crystal; space group; case; functional; remark; ionization potential (IP) [eV]
Cd5S2SeTe2; Cm; (010) surface, 8.7 Å film; DFT (PBEsol); -; 5.59
ordered W0.4Mo0.6Se2; -; Te replacing Se (Te_Se) (site 2 of 5) in a sheet, 1-in-20 replacement; LAK; doubtful; 5.29
(010)-oriented ordered GaP0.8Sb0.2 surface; Cm, monoclinic; 5.9 Å thick film; HSE12; -; 5.78
(100)-oriented Al1 Ga2 N2 P1 surface; Imm2, orthorhombic; 8.5 Å thick film; r2SCAN+SOC; -; 5.64
(010)-oriented La2 O1 S2 surface; Cmc21, orthorhombic; 22.9 Å thick film; DFT-LDA; -; 4.91
(010)-oriented As1 Ga4 N3 surface; Cm, monoclinic; 8.4 Å thick film; DFT (PBEsol); -; 4.97
(001)-oriented Al1 P1 surface; P42/mnm, tetragonal; 7.8 Å thick film; DFT (PBEsol); -; 5.76
Ge8 S3 Se3 Te2; Cm, monoclinic; 2D sheet, layer count 2; DFT-LDA; doubtful; 4.70
(001)-oriented Cl1 O4 P1 U1 surface; Cmcm, orthorhombic; 7.0 Å thick film; MS-PBEl; -; 4.93
Pd1 Se4 Sn1; -; 2D sheet; r2SCAN meta-GGA; -; 5.88
Sn1 Sr2; -; (001)-oriented slab, thickness: approx. 10 Å; r2SCAN meta-GGA; -; 2.58
Sr5O4; I4/m; (001) surface, 10.4 Å film; HISS+SOC; -; 2.25